Relaxed structures from a DFT study of these cases:
- atomic F on the Pd(111) surface; 1.7 F atoms/nm²
- subsurface interstitial F under the Pd(111) surface; 1.7 F atoms/nm²
- inward diffusion of F at the Pd(111) surface; 1.7 F atoms/nm²
- outward diffusion of F at the Pd(111) surface; 1.7 F atoms/nm²
- the transition state for diffusion of F into the Pd(111) surface; 1.7 F atoms/nm²

They can include metastable forms, forms that only their symmetry keeps from distorting, and reference structures, such as a clean host or a free molecule. Many lattices were held, and may come from another functional. Learned potentials proposed many of the starting structures, and made any amorphous part.

A slab (1 F and 54 Pd atoms), relaxed in rev-vdW-DF2 with the first 18 atoms held:
55
Lattice="8.2915 0 0 -4.1457 7.1806 0 0 0 24.8" pbc="T T F"
Pd 0 1.596 5.5
Pd 2.764 1.596 5.5
Pd 5.528 1.596 5.5
Pd -1.382 3.989 5.5
Pd 1.382 3.989 5.5
Pd 4.146 3.989 5.5
Pd -2.764 6.383 5.5
Pd 0 6.383 5.5
Pd 2.764 6.383 5.5
Pd 1.382 0.798 7.757
Pd 4.146 0.798 7.757
Pd 6.91 0.798 7.757
Pd 0 3.191 7.757
Pd 2.764 3.191 7.757
Pd 5.528 3.191 7.757
Pd -1.382 5.585 7.757
Pd 1.382 5.585 7.757
Pd 4.146 5.585 7.757
Pd -0.001 0.001 10.007
Pd 2.763 0 10
Pd 5.527 0 10
Pd -1.381 2.392 10.006
Pd 1.38 2.392 10.007
Pd 4.145 2.394 10
Pd -0.001 4.786 10
Pd 2.763 4.786 10
Pd 5.526 4.786 10
Pd 4.145 3.988 12.246
Pd -0.001 6.382 12.244
Pd -0.001 1.594 12.283
Pd 2.759 1.593 12.252
Pd 5.531 1.593 12.253
Pd -1.379 3.985 12.252
Pd 1.378 3.985 12.253
Pd -2.766 6.386 12.253
Pd 2.764 6.386 12.253
Pd 1.388 0.792 14.53
Pd 4.145 0.793 14.482
Pd 6.902 0.792 14.531
Pd 0 3.197 14.53
Pd 2.761 3.188 14.489
Pd 5.53 3.188 14.489
Pd -1.38 5.584 14.481
Pd 1.379 5.584 14.482
Pd 4.146 5.586 14.489
Pd 2.718 0.024 16.749
Pd 4.146 2.402 16.737
Pd 0 4.733 16.749
Pd 2.775 4.779 16.737
Pd 5.518 4.779 16.738
Pd 5.572 0.023 16.75
Pd 1.383 2.392 16.779
Pd 6.909 2.391 16.779
Pd 4.145 7.178 16.778
F 0.002 6.382 18.288

A slab (1 F and 54 Pd atoms), relaxed in rev-vdW-DF2 with the first 18 atoms held:
55
Lattice="8.2915 0 0 -4.1457 7.1806 0 0 0 24.8" pbc="T T F"
Pd 0 1.596 5.5
Pd 2.764 1.596 5.5
Pd 5.528 1.596 5.5
Pd -1.382 3.989 5.5
Pd 1.382 3.989 5.5
Pd 4.146 3.989 5.5
Pd -2.764 6.383 5.5
Pd 0 6.383 5.5
Pd 2.764 6.383 5.5
Pd 1.382 0.798 7.757
Pd 4.146 0.798 7.757
Pd 6.91 0.798 7.757
Pd 0 3.191 7.757
Pd 2.764 3.191 7.757
Pd 5.528 3.191 7.757
Pd -1.382 5.585 7.757
Pd 1.382 5.585 7.757
Pd 4.146 5.585 7.757
Pd 2.763 -0.001 10.002
Pd 5.528 0.001 10.004
Pd 8.289 0 10.004
Pd 1.381 2.394 10.003
Pd 4.144 2.394 10.003
Pd 6.908 2.392 10.004
Pd -0.002 4.787 10.002
Pd 2.763 4.786 10.003
Pd 5.527 4.787 10.002
Pd 0 1.597 12.257
Pd 2.763 1.594 12.255
Pd 5.525 1.597 12.257
Pd -1.383 3.989 12.255
Pd 1.38 3.99 12.255
Pd 4.147 3.991 12.255
Pd -2.765 6.383 12.255
Pd 0 6.383 12.255
Pd 2.763 6.381 12.257
Pd 1.377 0.802 14.506
Pd 4.15 0.802 14.507
Pd 6.91 0.799 14.494
Pd 0 3.187 14.506
Pd 2.764 3.193 14.486
Pd 5.527 3.187 14.507
Pd -1.382 5.586 14.484
Pd 1.386 5.589 14.507
Pd 4.141 5.589 14.506
Pd -2.75 4.797 16.75
Pd -1.381 7.164 16.75
Pd 5.532 0.004 16.759
Pd 8.288 0.005 16.759
Pd 1.37 2.389 16.773
Pd 4.158 2.388 16.775
Pd 6.91 2.391 16.759
Pd -0.015 4.796 16.751
Pd 2.763 4.804 16.775
F 2.775 3.194 18.393

A slab (1 F and 54 Pd atoms), relaxed in rev-vdW-DF2 with the first 18 atoms held:
55
Lattice="8.2915 0 0 -4.1457 7.1806 0 0 0 24.8" pbc="T T F"
Pd 0 1.596 5.5
Pd 2.764 1.596 5.5
Pd 5.528 1.596 5.5
Pd -1.382 3.989 5.5
Pd 1.382 3.989 5.5
Pd 4.146 3.989 5.5
Pd -2.764 6.383 5.5
Pd 0 6.383 5.5
Pd 2.764 6.383 5.5
Pd 1.382 0.798 7.757
Pd 4.146 0.798 7.757
Pd 6.91 0.798 7.757
Pd 0 3.191 7.757
Pd 2.764 3.191 7.757
Pd 5.528 3.191 7.757
Pd -1.382 5.585 7.757
Pd 1.382 5.585 7.757
Pd 4.146 5.585 7.757
Pd 0 0 10.002
Pd 5.525 0 10.006
Pd -1.383 2.398 10.005
Pd 1.372 2.398 9.995
Pd 4.149 2.396 9.98
Pd -2.761 4.784 10.005
Pd -0.002 4.786 10.018
Pd 2.762 4.785 10.006
Pd -1.383 7.17 9.995
Pd -0.018 1.611 12.247
Pd 2.827 1.632 12.167
Pd -2.759 6.36 12.248
Pd 5.529 1.608 12.252
Pd -1.367 3.999 12.292
Pd 1.391 3.987 12.279
Pd 4.157 3.984 12.252
Pd 0.003 6.393 12.279
Pd 2.77 6.386 12.251
F 1.669 0.964 13.977
Pd 6.865 0.838 14.467
Pd 5.581 3.222 14.544
Pd 4.158 5.527 14.467
Pd 1.405 5.598 14.511
Pd 4.169 0.819 14.563
Pd 0.047 3.197 14.559
Pd 2.793 3.201 14.563
Pd -1.353 5.623 14.559
Pd 0.753 0.435 15.747
Pd 5.697 0.076 16.777
Pd -1.216 2.418 16.83
Pd 4.297 2.48 16.806
Pd -2.659 4.917 16.83
Pd 0.118 4.854 16.8
Pd 2.915 4.894 16.776
Pd 3.006 0.068 16.929
Pd 1.563 2.568 16.93
Pd 3.938 7.059 17.937

A slab (1 F and 54 Pd atoms), relaxed in rev-vdW-DF2 with the first 18 atoms held:
55
Lattice="8.2915 0 0 -4.1457 7.1806 0 0 0 24.8" pbc="T T F"
Pd 0 1.596 5.5
Pd 2.764 1.596 5.5
Pd 5.528 1.596 5.5
Pd -1.382 3.989 5.5
Pd 1.382 3.989 5.5
Pd 4.146 3.989 5.5
Pd -2.764 6.383 5.5
Pd 0 6.383 5.5
Pd 2.764 6.383 5.5
Pd 1.382 0.798 7.757
Pd 4.146 0.798 7.757
Pd 6.91 0.798 7.757
Pd 0 3.191 7.757
Pd 2.764 3.191 7.757
Pd 5.528 3.191 7.757
Pd -1.382 5.585 7.757
Pd 1.382 5.585 7.757
Pd 4.146 5.585 7.757
Pd 2.764 0.001 10.001
Pd 5.527 0.001 10.001
Pd -1.382 2.394 10.001
Pd 1.381 2.394 10.001
Pd 4.145 2.393 10.002
Pd 0 4.787 10.001
Pd 2.765 4.788 10.003
Pd 5.526 4.788 10.004
Pd 4.145 7.179 10.003
Pd 0 1.596 12.253
Pd 2.762 1.597 12.252
Pd 5.529 1.597 12.253
Pd -1.383 3.989 12.255
Pd 1.382 3.989 12.254
Pd 4.146 3.987 12.256
Pd -2.763 6.383 12.255
Pd -0.001 6.381 12.252
Pd 2.762 6.384 12.254
Pd 1.383 0.792 14.502
Pd 4.146 0.797 14.484
Pd 6.909 0.792 14.501
Pd 0 3.191 14.485
Pd 2.769 3.192 14.503
Pd 5.521 3.193 14.507
Pd -1.387 5.588 14.506
Pd 1.386 5.587 14.502
Pd 4.145 5.584 14.493
Pd -1.365 2.398 16.75
Pd 1.369 2.399 16.746
Pd 4.153 2.404 16.772
Pd 0.003 4.768 16.751
Pd 2.769 4.787 16.757
Pd 5.526 4.786 16.76
Pd -1.39 7.164 16.771
Pd 1.397 7.168 16.771
Pd 4.147 7.173 16.756
F 4.074 0.859 18.396

A slab (1 F and 54 Pd atoms), relaxed in rev-vdW-DF2 with the first 18 atoms held:
55
Lattice="8.2915 0 0 -4.1457 7.1806 0 0 0 24.8" pbc="T T F"
Pd 0 1.596 5.5
Pd 2.764 1.596 5.5
Pd 5.528 1.596 5.5
Pd -1.382 3.989 5.5
Pd 1.382 3.989 5.5
Pd 4.146 3.989 5.5
Pd -2.764 6.383 5.5
Pd 0 6.383 5.5
Pd 2.764 6.383 5.5
Pd 1.382 0.798 7.757
Pd 4.146 0.798 7.757
Pd 6.91 0.798 7.757
Pd 0 3.191 7.757
Pd 2.764 3.191 7.757
Pd 5.528 3.191 7.757
Pd -1.382 5.585 7.757
Pd 1.382 5.585 7.757
Pd 4.146 5.585 7.757
Pd 0.001 0 9.996
Pd 2.763 0 10.005
Pd 5.526 0 9.995
Pd -1.382 2.395 9.995
Pd 1.385 2.396 10.009
Pd 4.141 2.396 10.009
Pd -2.764 4.788 10.005
Pd -0.001 4.788 10.006
Pd 2.763 4.783 10.009
Pd 0.003 1.599 12.236
Pd 5.521 1.599 12.234
Pd 2.763 6.378 12.236
Pd 2.762 1.627 12.28
Pd -1.384 3.987 12.257
Pd 1.408 3.974 12.28
Pd 4.117 3.975 12.28
Pd -2.769 6.385 12.258
Pd 0.001 6.385 12.257
Pd 6.907 0.799 14.44
Pd 1.404 0.84 14.472
Pd 4.12 0.839 14.466
Pd 0.046 3.192 14.468
Pd 5.478 3.193 14.466
Pd 1.404 5.544 14.467
Pd 4.12 5.545 14.472
Pd -1.383 5.585 14.48
Pd -1.383 2.428 16.669
Pd 1.402 2.396 16.668
Pd 4.133 2.4 16.668
Pd -2.753 4.79 16.732
Pd -0.009 4.792 16.727
Pd 2.772 4.768 16.669
Pd -4.114 7.163 16.675
Pd -1.38 7.169 16.732
Pd 1.351 7.164 16.67
F 2.662 3.248 18.332
Pd 6.904 0.802 18.682

A slab (1 F and 54 Pd atoms), relaxed in rev-vdW-DF2 with the first 18 atoms held:
55
Lattice="8.2915 0 0 -4.1457 7.1806 0 0 0 24.8" pbc="T T F"
Pd 0 1.596 5.5
Pd 2.764 1.596 5.5
Pd 5.528 1.596 5.5
Pd -1.382 3.989 5.5
Pd 1.382 3.989 5.5
Pd 4.146 3.989 5.5
Pd -2.764 6.383 5.5
Pd 0 6.383 5.5
Pd 2.764 6.383 5.5
Pd 1.382 0.798 7.757
Pd 4.146 0.798 7.757
Pd 6.91 0.798 7.757
Pd 0 3.191 7.757
Pd 2.764 3.191 7.757
Pd 5.528 3.191 7.757
Pd -1.382 5.585 7.757
Pd 1.382 5.585 7.757
Pd 4.146 5.585 7.757
Pd -1.382 2.395 9.993
Pd 1.386 2.395 10.005
Pd 4.142 2.395 10.009
Pd -2.762 4.787 10.01
Pd -0.001 4.787 10.005
Pd 2.764 4.783 10.005
Pd -4.141 7.178 9.999
Pd -1.382 7.179 10.01
Pd 1.38 7.18 9.993
Pd 0.007 1.592 12.231
Pd 5.525 1.595 12.229
Pd 2.769 6.376 12.231
Pd 2.76 1.625 12.28
Pd -1.384 3.988 12.259
Pd 1.41 3.972 12.267
Pd 4.117 3.976 12.28
Pd -2.764 6.381 12.286
Pd -0.001 6.383 12.26
Pd 6.915 0.793 14.436
Pd 0.05 3.196 14.448
Pd 1.403 5.537 14.45
Pd 1.414 0.844 14.492
Pd 4.114 0.836 14.46
Pd 5.477 3.197 14.459
Pd 4.12 5.532 14.493
Pd -1.368 5.576 14.53
Pd -1.392 2.427 16.647
Pd 1.413 2.363 16.644
Pd 4.137 2.399 16.648
Pd 2.806 4.776 16.647
Pd 1.348 7.172 16.65
Pd -0.034 4.806 16.743
Pd -4.113 7.162 16.69
Pd 2.765 0.005 16.762
Pd 5.523 4.782 16.762
F 1.439 3.953 18.245
Pd 6.882 0.817 18.675
